{"formula": "Ba₂IrO₄", "sg": "I4/mmm", "xc": "r²SCAN", "Weiss constant θ [K]": 238}
{"formula": "MoBr₃Cl", "sg": "C2/m", "xc": "r²SCAN", "Weiss constant θ [K]": 147}
{"formula": "wolframite-type MnReO₄", "sg": "P2/c", "xc": "r²SCAN", "Weiss constant θ [K]": -93}
{"formula": "Sr₂CrN₃", "sg": "Cmcm", "xc": "r²SCAN", "Weiss constant θ [K]": -20}
{"formula": "Sr2NiRuO6", "sg": "Fm-3m", "xc": "r²SCAN", "Weiss constant θ [K]": 244}
{"formula": "Sr₂FeOsO₆", "sg": "Fm3̄m", "xc": "r²SCAN", "Weiss constant θ [K]": -451}
{"formula": "Sc₂Mn₃Ni", "sg": "P6₃/mmc", "xc": "r²SCAN", "Weiss constant θ [K]": -5.9}
{"formula": "Ta₆WFe", "sg": "I4/mmm", "xc": "r²SCAN", "Weiss constant θ [K]": 178}
{"formula": "InVO₂", "sg": "C2/m", "xc": "r²SCAN", "Weiss constant θ [K]": -6.9}
{"formula": "Sr2Mn2O4Te", "sg": "Pnma", "xc": "r²SCAN", "Weiss constant θ [K]": -442}
{"formula": "Ti₆ZnBi", "sg": "Pm3̄", "xc": "r²SCAN", "remark": "The state that began with all its spins parallel has moments of quite other sizes, and lies 3.4 meV per spin above this order in r2SCAN, which is far more than in the model. So its spins don't follow the model, and none of these values can be relied on", "Weiss constant θ [K]": 442}
{"formula": "Mn2TiO4", "sg": "P4322", "xc": "r²SCAN", "Weiss constant θ [K]": -339}